Simulation summary

formula & symmetry & case & theory & remark & mean Fermi velocity v$_{F}$ [×10⁵ m/s] \\
\hline
rocksalt LaSb & Fm$\bar{3}$m & r2SCAN structure & LAK & without dispersion, so weakly bound layers or chains may lie too far apart; its Fermi surface is small, so slight doping could change this greatly & 4.05 \\